{"formula": "cubic diamond (carbon)", "case": "substitutional Ba impurity (Ba_C), charge -2, no free-carrier scattering, 1e20 defects/cm³", "xc": "HSE06 (partly with r2SCAN force constants) + T-matrix and Boltzmann transport", "remark": "the same calculation in r2SCAN missed its lab check on dopants that give free carriers; from a small supercell, whose images affect the defect strongly", "lattice thermal conductivity at 300 K with a boundary scattering length of 20 nm [W/(m·K)]": 59.6, "lattice thermal conductivity at 300 K with a boundary scattering length of 100 nm [W/(m·K)]": 152, "lattice thermal conductivity at 300 K with a boundary scattering length of 1000 nm [W/(m·K)]": 270}
{"formula": "silicon-I", "case": "complex formed by a substitutional S impurity and a substitutional Ga impurity (S_Si–Ga_Si), in its lowest form at each charge", "xc": "HSE06", "charge-state transition level (+1/0) referenced to the VBM [eV]": 0.95, "pressure coefficient of ε(+1/0) − EV [meV/GPa]": -6, "d[EC − ε(+1/0)]/dP [meV/GPa]": -12}
{"formula": "palladium silicide", "sg": "P-62m, hexagonal", "case": "Fe2P-type structure, in tension along [0001], other stresses relaxed", "xc": "r2SCAN", "true stress σ at a tensile strain of 1% [GPa]": 0.68, "true stress σ at a tensile strain of 2.5% [GPa]": 1.86, "true stress σ at a tensile strain of 5% [GPa]": 3.69, "true stress σ at a tensile strain of 7.5% [GPa]": 5.76, "true stress σ at a tensile strain of 10% [GPa]": 8.17}
{"formula": "non-crystalline Ga-Zn oxide of metal composition Ga:Zn = 5:1", "case": "O atom (neighbours Ga at 1.78 Å (which has 4 O), Ga at 1.79 Å (5 O); 2.93 Å from the defect) at an O vacancy (charge 0; the missing O was bonded to 3 Ga; nearest metals Ga at 1.4 Å, Ga at 1.5 Å, Ga at 2.1 Å, Ga at 3.2 Å and Ga at 3.3 Å)", "xc": "r2SCAN with half a core hole", "remark": "such values missed their lab check; a learned potential made the glass", "E_onset(with defect) − E_onset(without defect) for the same atom's O K-edge absorption [eV]": -1.32, "O K-edge absorption centroid shift relative to the same atom without the defect [eV]": -0.35}
{"formula": "β-gallium oxide", "sg": "C2/m, monoclinic", "case": "complex formed by a Ti substitutional on Ga and an Al substitutional on Ga (Ti_Ga–Al_Ga), charge +1, on the Ga site with 6 O at 1.94 to 2.07 Å, atom: Ti with 6 O at 1.88 to 2.11 Å, part of the defect", "xc": "r2SCAN ΔSCF", "remark": "such values missed their lab check, which had only other elements; less sure, as charge may have moved towards the hole", "Ti 2p core-level shift with respect to Ti_Ga in the +1 charge state [eV]": 0.02, "core-hole screening contribution to the Ti 2p binding-energy shift with respect to substitutional Ti_Ga with charge +1 [eV]": 0.00}
{"formula": "Ag at the (10-13)[1-210] symmetric tilt grain boundary in hcp Ru", "case": "substituting for Ru, 2.25 solute atoms per nm²", "xc": "r2SCAN", "shortest Ag–Ru interatomic distance [Å]": 2.70, "q_Bader(Ag solute) [e]": -0.09, "dilation normal to the GB plane relative to the clean GB [Å]": 0.06}
{"formula": "SrF2(111)", "case": "ligand transfer F* + AlCl(CH3)2 → CH3* + AlFCl(CH3), which hands CH3 to a top Sr atom (originally bonded to 7 F), 1.29 nm² cell", "xc": "rev-vdW-DF2//r2SCAN+rVV10", "remark": "not checked against measurements", "binding energy of the reactant on the surface before reaction (negative if bound) [eV]": -1.69, "energy of reaction between the separated reactants and the separated products [eV]": 1.22, "energy of the adsorbed products relative to the separated reactants, before desorption [eV]": -0.63, "E_des(product) [eV]": 1.85}
{"formula": "glassy SnO2", "case": "one Ar atom, at one cell's lowest site, centred 1.42 Å from the nearest atom of the undisturbed glass, closest contact Ar to O 2.47 Å", "xc": "r2SCAN on r2SCAN+rVV10 geometries", "remark": "not checked against measurements; a learned potential made the glass; bonds of the glass change", "binding energy of the dissolved species in the host (free gas as zero, negative if bound) [eV]": 2.18}